{"formula": "MoV3O8", "sg": "C2/m", "case": "-1.5% biaxial strain in the (001) plane", "xc": "SevenNet-l3i5 (machine-learned potential)", "atomic volume [Å³/atom]": 10.8}
{"formula": "TaHfCSi", "sg": "R3m, rhombohedral", "case": "at a pressure of 10 GPa", "xc": "DFT-PBEsol", "atomic volume [Å³/atom]": 13.8}